{"formula": "cubic Mg3OSn", "sg": "Pm-3m", "xc": "DFT (LDA)", "volume [Å³ per atom]": 15.8}
{"formula": "rhombohedral Al5Bi2PSb2", "sg": "R3m", "case": "(0001) plane strained biaxially by +1.6%, remaining dimensions unchanged", "xc": "HISS", "calculated lowest direct band-gap energy E_dir [eV]": 0.700, "total energy per atom referenced to zero strain [meV atom⁻¹]": 6.374, "mean in-plane stress (negative in compression) [GPa]": 2.194}
{"formula": "tetragonal As2BaLu2", "sg": "I4/mmm", "case": "at the lattice parameters of BaSc2As2", "xc": "OFR2", "near-Fermi-level density of states (DOS, window half-width ≈ 0.2 eV) [states/eV per atom]": 0.817}
{"formula": "cubic MoNbW2", "sg": "F-43m", "xc": "PET-OMAD-S (machine-learned potential)", "E_f [eV atom⁻¹]": -0.07}
{"formula": "trigonal MgO3Zn2", "sg": "P3m1", "xc": "DFT-PBEsol", "unit cell dimension a [Å]": 3.231, "lattice parameter c [Å]": 7.867, "ρ [g cm⁻³]": 4.741, "mean nearest-neighbor separation [Å]": 1.970}
{"formula": "tetragonal CdCsNaTe2", "sg": "I-4m2", "xc": "SCAN+rVV10", "volume [Å³ per atom]": 35.6}
{"formula": "triclinic In2O6ScY", "sg": "P1", "case": "at the lattice parameters of La2YScO6", "xc": "DFT-HSE06", "calculated lowest direct band-gap energy E_dir [eV]": 3.161}
{"formula": "trigonal Cu3LiSSe", "sg": "P3m1", "xc": "r2SCAN+SOC", "E_f [eV atom⁻¹]": -0.38}
{"formula": "rhombohedral CuGePS", "sg": "R3m", "case": "under +3.38% shear between [1-100] and [11-20]", "xc": "DFT-HSE06", "remark": "without LO-TO splitting", "top zone-centre optical mode [cm⁻¹]": 426}
{"formula": "Li2InAlSeS3", "sg": "P1", "xc": "MACE-MPA-0 (machine-learned potential)", "E_f [eV atom⁻¹]": -1.09}
{"formula": "tetragonal CCo2RuZr", "sg": "P4/mmm", "xc": "MACE-MPA-0 (machine-learned potential)", "highest Γ-point phonon frequency of the simulation cell [cm⁻¹]": 620.9}
{"formula": "trigonal C2Ga2Mn3V", "sg": "P3m1", "xc": "PBEsol+DMFT", "maximum dynamically screened moment of a d shell in the paramagnetic state [Bohr magnetons]": 1.844, "maximum instantaneous local moment of a d shell [Bohr magnetons]": 2.548}
{"formula": "tetragonal Au2In3Sn", "sg": "P-4m2", "xc": "DFT (LDA)", "E_f [eV atom⁻¹]": -0.25}
{"formula": "monoclinic AlB4Ga3Ta4", "sg": "Cm", "xc": "SCAN", "near-Fermi-level density of states (DOS, window half-width ≈ 0.4 eV) [states/eV per atom]": 0.335}
{"formula": "LuInO3", "sg": "P21/m", "xc": "DD-RSH-CAM+SOC", "calculated lowest direct band-gap energy E_dir [eV]": 5.318}
{"formula": "2H-WS2", "sg": "P63/mmc", "case": "+1.2% shear strain between [0001] and [11-20]", "xc": "r2SCAN+D3(BJ)", "total energy per atom referenced to zero strain [meV atom⁻¹]": 0.143, "shear stress [GPa]": 0.210}